According to r²SCAN, Ge2PtRuY (#119) has an average atomic basin volume of yttrium from Bader analysis of 15.5 Å^3, an average atomic basin volume of ruthenium from Bader analysis of 18.5 Å^3, an average atomic basin volume of platinum from Bader analysis of 21.4 Å^3 and an average atomic basin volume of germanium from Bader analysis of 16.6 Å^3.
At the r²SCAN level, BaFeH6Na (#216) shows an average atomic basin volume of sodium from Bader analysis of 10.3 Å^3, an average atomic basin volume of barium from Bader analysis of 25.8 Å^3, an average atomic basin volume of iron from Bader analysis of 11.3 Å^3 and an average atomic basin volume of hydrogen from Bader analysis of 10.7 Å^3.
At the r²SCAN level, Al2InTi9 (#123) shows an average atomic basin volume of titanium from Bader analysis of 14.8 Å^3, an average atomic basin volume of indium from Bader analysis of 27.0 Å^3 and an average atomic basin volume of aluminum from Bader analysis of 22.5 Å^3.
At the r²SCAN level, PtSi3Zr (#10) shows an average atomic basin volume of zirconium from Bader analysis of 14.7 Å^3, an average atomic basin volume of platinum from Bader analysis of 25.1 Å^3 and an average atomic basin volume of silicon from Bader analysis of 14.5 Å^3.
At the r2SCAN+U+rVV10 level, Cl8CsFe2Zn (#12) shows an average atomic basin volume of cesium from Bader analysis of 38.3 Å^3, an average atomic basin volume of zinc from Bader analysis of 10.3 Å^3, an average atomic basin volume of iron from Bader analysis of 12.2 Å^3 and an average atomic basin volume of chlorine from Bader analysis of 30.6 Å^3.
At the r²SCAN level, P3Se4SiY8 (#166) shows an average atomic basin volume of yttrium from Bader analysis of 15.6 Å^3, an average atomic basin volume of silicon from Bader analysis of 33.0 Å^3, an average atomic basin volume of phosphorus from Bader analysis of 31.0 Å^3 and an average atomic basin volume of selenium from Bader analysis of 32.4 Å^3.
At the r2SCAN+rVV10 level, C10H13O11Pr (#2) shows an average atomic basin volume of praseodymium from Bader analysis of 16.4 Å^3, an average atomic basin volume of hydrogen from Bader analysis of 3.4 Å^3, an average atomic basin volume of carbon from Bader analysis of 8.5 Å^3 and an average atomic basin volume of oxygen from Bader analysis of 15.9 Å^3.
At the r²SCAN level, CuFrO2 (#63) shows an average atomic basin volume of francium from Bader analysis of 42.0 Å^3, an average atomic basin volume of copper from Bader analysis of 12.7 Å^3 and an average atomic basin volume of oxygen from Bader analysis of 16.2 Å^3.
At the r²SCAN level, Ba3Hg2Rh2 (#12) shows an average atomic basin volume of barium from Bader analysis of 30.3 Å^3, an average atomic basin volume of rhodium from Bader analysis of 26.8 Å^3 and an average atomic basin volume of mercury from Bader analysis of 39.9 Å^3.
According to r²SCAN, ordered Zr0.5Ti0.5Ir (#63) has an average atomic basin volume of zirconium from Bader analysis of 13.0 Å^3, an average atomic basin volume of titanium from Bader analysis of 8.6 Å^3 and an average atomic basin volume of iridium from Bader analysis of 22.5 Å^3.
At the r2SCAN+rVV10 level, C10H8CaCuO11 (#15) shows an average atomic basin volume of calcium from Bader analysis of 11.8 Å^3, an average atomic basin volume of copper from Bader analysis of 10.0 Å^3, an average atomic basin volume of hydrogen from Bader analysis of 3.1 Å^3, an average atomic basin volume of carbon from Bader analysis of 8.2 Å^3 and an average atomic basin volume of oxygen from Bader analysis of 17.1 Å^3.
According to r²SCAN, Al6PdRu5 (#71) has an average atomic basin volume of ruthenium from Bader analysis of 22.0 Å^3, an average atomic basin volume of palladium from Bader analysis of 19.7 Å^3 and an average atomic basin volume of aluminum from Bader analysis of 5.1 Å^3.
At the r²SCAN level, CCuY (#12) shows an average atomic basin volume of yttrium from Bader analysis of 14.5 Å^3, an average atomic basin volume of copper from Bader analysis of 17.7 Å^3 and an average atomic basin volume of carbon from Bader analysis of 13.7 Å^3.
At the r2SCAN+U level, BaCaFeO6Sr (#216) shows an average atomic basin volume of barium from Bader analysis of 21.8 Å^3, an average atomic basin volume of strontium from Bader analysis of 17.4 Å^3, an average atomic basin volume of calcium from Bader analysis of 10.4 Å^3, an average atomic basin volume of iron from Bader analysis of 6.0 Å^3 and an average atomic basin volume of oxygen from Bader analysis of 13.3 Å^3.
According to r²SCAN, MgIn2F8 (C2/m) has an average atomic basin volume of magnesium from Bader analysis of 4.5 Å^3, an average atomic basin volume of indium from Bader analysis of 10.8 Å^3 and an average atomic basin volume of fluorine from Bader analysis of 13.7 Å^3.
At the r²SCAN level, Nb6RhTi2 (#12) shows an average atomic basin volume of titanium from Bader analysis of 11.7 Å^3, an average atomic basin volume of niobium from Bader analysis of 18.2 Å^3 and an average atomic basin volume of rhodium from Bader analysis of 22.1 Å^3.
According to r²SCAN, Li2Na2O6TeZn (#5) has an average atomic basin volume of sodium from Bader analysis of 7.5 Å^3, an average atomic basin volume of lithium from Bader analysis of 3.2 Å^3, an average atomic basin volume of zinc from Bader analysis of 9.1 Å^3, an average atomic basin volume of tellurium from Bader analysis of 8.5 Å^3 and an average atomic basin volume of oxygen from Bader analysis of 14.5 Å^3.
According to r²SCAN, CaSe5Y4 (#166) has an average atomic basin volume of calcium from Bader analysis of 13.7 Å^3, an average atomic basin volume of yttrium from Bader analysis of 16.3 Å^3 and an average atomic basin volume of selenium from Bader analysis of 32.8 Å^3.
According to r2SCAN+U, EuF6Pu (#166) has an average atomic basin volume of europium from Bader analysis of 17.2 Å^3, an average atomic basin volume of plutonium from Bader analysis of 18.2 Å^3 and an average atomic basin volume of fluorine from Bader analysis of 18.5 Å^3.
At the r²SCAN level, Au3LaO12Sc4 (#204) shows an average atomic basin volume of lanthanum from Bader analysis of 17.0 Å^3, an average atomic basin volume of gold from Bader analysis of 16.4 Å^3, an average atomic basin volume of scandium from Bader analysis of 8.2 Å^3 and an average atomic basin volume of oxygen from Bader analysis of 11.9 Å^3.
At the r²SCAN level, B2Eu3N3Rh2 (#139) shows an average atomic basin volume of europium from Bader analysis of 16.9 Å^3, an average atomic basin volume of rhodium from Bader analysis of 16.1 Å^3, an average atomic basin volume of boron from Bader analysis of 5.3 Å^3 and an average atomic basin volume of nitrogen from Bader analysis of 15.8 Å^3.
At the r²SCAN level, Ni5P4Ti3 (#6) shows an average atomic basin volume of titanium from Bader analysis of 9.3 Å^3, an average atomic basin volume of nickel from Bader analysis of 10.9 Å^3 and an average atomic basin volume of phosphorus from Bader analysis of 15.4 Å^3.
At the r²SCAN level, Mg8Ag2Ga (Immm) shows an average atomic basin volume of magnesium from Bader analysis of 8.3 Å^3, an average atomic basin volume of silver from Bader analysis of 53.3 Å^3 and an average atomic basin volume of gallium from Bader analysis of 49.3 Å^3.
At the r²SCAN level, AuPd12Sn3 (#123) shows an average atomic basin volume of palladium from Bader analysis of 15.9 Å^3, an average atomic basin volume of gold from Bader analysis of 17.7 Å^3 and an average atomic basin volume of tin from Bader analysis of 15.4 Å^3.